| Crystal | Space group | System | Functional | Remark | Result |
|---|---|---|---|---|---|
| orthorhombic Ge5 Si1 | Imm2 | -2% uniaxial strain along [100] | Tersoff (force field) | - | energy difference ΔE with respect to the unstrained lattice 4.002 meV per atom; σ (uniaxial, tension positive) -2.866 GPa |
| hexagonal Cr1 Se2 | P6_3/mmc | +2% biaxial strain in the (0001) plane, other dimensions held | rev-vdW-DF2 | - | energy difference ΔE with respect to the unstrained lattice 9.239 meV per atom; average in-plane stress (tensile positive) 3.869 GPa |
| MnZrO3 | R3c | -3% biaxial strain in the (0001) plane, other dimensions held | MACE-MPA-0 (machine-learned potential) | - | energy difference ΔE with respect to the unstrained lattice 31.51 meV per atom; average in-plane stress (tensile positive) -13.63 GPa |
| FePt2Ni9 | P4/mmm | -2% uniaxial strain along [001] | EAM (force field) | - | energy difference ΔE with respect to the unstrained lattice 1.203 meV per atom; σ (uniaxial, tension positive) -1.637 GPa |
| trigonal Cd1 S1 Se1 Zn1 | P3m1 | +1% biaxial strain in the (0001) plane | DFT (PBE) | - | energy difference ΔE with respect to the unstrained lattice 1.247 meV per atom; average in-plane stress (tensile positive) 0.966 GPa |
| cubic Al1 Cr4 Cu1 S8 | F-43m | +1% uniaxial strain along [111] | SevenNet-0 (machine-learned potential) | - | energy difference ΔE with respect to the unstrained lattice 0.532 meV per atom; σ (uniaxial, tension positive) 0.974 GPa |
| rhombohedral Sb | R-3m | +2.25% biaxial strain in the (0001) plane, other dimensions held | DFT-LDA | - | energy difference ΔE with respect to the unstrained lattice 10.53 meV per atom; average in-plane stress (tensile positive) 2.830 GPa |
| PbMnI4 | R-3m | -0.5% biaxial strain in the (0001) plane | PET-OMat-S+D3(BJ) (machine-learned potential) | - | energy difference ΔE with respect to the unstrained lattice 0.238 meV per atom; average in-plane stress (tensile positive) -0.213 GPa |
| alpha-ZnSO4 | - | -3% biaxial strain in the (100) plane, other dimensions held | PET-MAD-S 1.6 (machine-learned potential) | - | energy difference ΔE with respect to the unstrained lattice 10.33 meV per atom; average in-plane stress (tensile positive) -5.138 GPa |
| monoclinic Al3 Ga1 N4 | Pm | +0.75% biaxial strain in the (001) plane | DFT (PBEsol) | - | energy difference ΔE with respect to the unstrained lattice 1.426 meV per atom; average in-plane stress (tensile positive) 2.949 GPa |
| triclinic Ge1 S3 Se1 Sn1 | P1 | -1.5% biaxial strain in the (001) plane | DFT-LDA | - | energy difference ΔE with respect to the unstrained lattice 0.478 meV per atom; average in-plane stress (tensile positive) -0.225 GPa |
| cuprite-type Ag2O | - | -2.4% biaxial strain in the (001) plane, other dimensions held | PET-OMAD-S+D3(BJ) (machine-learned potential) | - | energy difference ΔE with respect to the unstrained lattice 11.76 meV per atom; average in-plane stress (tensile positive) -4.882 GPa |
| Pb4SSe2Te | Pmm2 | -4.5% biaxial strain in the (001) plane | rev-vdW-DF2 | - | energy difference ΔE with respect to the unstrained lattice 40.97 meV per atom; average in-plane stress (tensile positive) -3.906 GPa |
| trigonal Al10 Nb1 W1 | P312 | -1% uniaxial strain along [0001] | DFT (PBEsol) | - | energy difference ΔE with respect to the unstrained lattice 1.213 meV per atom; σ (uniaxial, tension positive) -2.357 GPa |
| orthorhombic S3 Se1 Sn2 | Imm2 | +1.5% biaxial strain in the (001) plane, other dimensions held | PBE+D3(BJ) | - | energy difference ΔE with respect to the unstrained lattice 3.058 meV per atom; average in-plane stress (tensile positive) 1.296 GPa |
| tetragonal O9 Pb3 Sn1 Ti2 | P4mm | -1% biaxial strain in the (001) plane | DFT (PBEsol) | - | energy difference ΔE with respect to the unstrained lattice 0.392 meV per atom; average in-plane stress (tensile positive) -0.586 GPa |
| Hf1 Te5 | - | atomically thin sheet, +3% biaxial strain in its plane | DFT (PBE) | - | energy difference ΔE with respect to the unstrained lattice 15.41 meV per atom; avg. in-plane σ2D (tension > 0) 1.813 N/m |
| monoclinic Ge2 S5 Sb2 | Cm | +0.8% uniaxial strain along [001] | r2SCAN meta-GGA | doubtful: the cells may differ in a second way, such as a distortion that only some of them made, so their differences needn't come from the stated change | energy difference ΔE with respect to the unstrained lattice 0.792 meV per atom; σ (uniaxial, tension positive) -0.697 GPa |
| monoclinic Se3 Te1 Zr2 | Cm | -0.5% biaxial strain in the (100) plane | r2SCAN+D3(BJ) | - | energy difference ΔE with respect to the unstrained lattice 0.585 meV per atom; average in-plane stress (tensile positive) -0.615 GPa |
| tetragonal Al2 Bi1 La1 O6 | I-42m | -0.75% biaxial strain in the (001) plane | CHGNet 0.3.0 (machine-learned potential) | - | energy difference ΔE with respect to the unstrained lattice 1.184 meV per atom; average in-plane stress (tensile positive) -2.283 GPa |
| monoclinic Ge1 Ni8 Si7 | Pm | +2% biaxial strain in the (100) plane | MACE-MPA-0 (machine-learned potential) | - | energy difference ΔE with respect to the unstrained lattice 6.836 meV per atom; average in-plane stress (tensile positive) 4.298 GPa |
| rhombohedral Al1 C2 Cu1 O6 | R-3 | -0.75% biaxial strain in the (0001) plane | r2SCAN meta-GGA | - | energy difference ΔE with respect to the unstrained lattice 0.962 meV per atom; average in-plane stress (tensile positive) -2.282 GPa |
| Zr2PbSiO8 | I-4m2 | +2.4% uniaxial strain along [001], other dimensions held | DFT (PBEsol) | - | energy difference ΔE with respect to the unstrained lattice 8.415 meV per atom; σ (uniaxial, tension positive) 8.929 GPa |
| monoclinic Cd7 Mg1 Se3 Te5 | Cm | +1% uniaxial strain along [010] | DFT (PBE) | - | energy difference ΔE with respect to the unstrained lattice 0.370 meV per atom; σ (uniaxial, tension positive) 0.363 GPa |
| YRe2SiC | Cmcm | +1.5% shear strain between [001] and [010] | PET-MAD-S 1.6 (machine-learned potential) | - | energy difference ΔE with respect to the unstrained lattice 0.914 meV per atom; stress in shear 1.238 GPa |
| orthorhombic Mo1 Ti1 | Cmmm | +3.6% shear strain between [100] and [010] | EAM (force field) | doubtful: it relaxed to a cell whose proportions differ from the given one's by over 8% | energy difference ΔE with respect to the unstrained lattice 6.247 meV per atom; stress in shear 3.374 GPa |
| 8H-ZnS | P63mc | -4.5% biaxial strain in the (0001) plane | Stillinger-Weber (force field) | - | energy difference ΔE with respect to the unstrained lattice 49.84 meV per atom; average in-plane stress (tensile positive) -11.86 GPa |
| orthorhombic Co1 Fe2 Pd1 | Cmmm | +2% biaxial strain in the (010) plane | DFT (PBEsol) | doubtful | energy difference ΔE with respect to the unstrained lattice 2.145 meV per atom |
| Hg3Zn2Se2Te3 | R3m | +2.4% uniaxial strain along [11-20] | DFT (PBE) | - | energy difference ΔE with respect to the unstrained lattice 2.022 meV per atom; σ (uniaxial, tension positive) 0.896 GPa |
| orthorhombic N5 Nb4 Ta1 | Amm2 | -0.8% biaxial strain in the (001) plane | PET-MAD-S 1.6 (machine-learned potential) | - | energy difference ΔE with respect to the unstrained lattice 2.798 meV per atom; average in-plane stress (tensile positive) -5.148 GPa |
| trigonal Ge2 Pb1 Se3 | P-3m1 | +1.6% biaxial strain in the (0001) plane, other dimensions held | DFT-LDA | - | energy difference ΔE with respect to the unstrained lattice 5.202 meV per atom; average in-plane stress (tensile positive) 2.203 GPa |
| HfSnS2Se2 | Pm | +2.4% biaxial strain in the (100) plane | PBE+D3(BJ) | - | energy difference ΔE with respect to the unstrained lattice 8.610 meV per atom; average in-plane stress (tensile positive) 2.330 GPa |